[DFT (PBEsol)] LiHfNO (space group P-6m2): elastic constant C13 = 63.78 GPa, elastic constant C33 = 506.5 GPa, elastic constant C44 = 102.0 GPa, Poisson's ratio (Hill average) = 0.326